* H/Si0.5Ge0.5(100)-(2×1) (two H per dimer, one on each atom), reaction MoCl5 → MoCl5* (in which the surface's Si-Ge bond parts), surface cell area 1.22 nm²: r2SCAN+rVV10 (remark: one random arrangement of the alloy; other bonds change too) d_Cl-Si (new bond, product state) 2.13 angstrom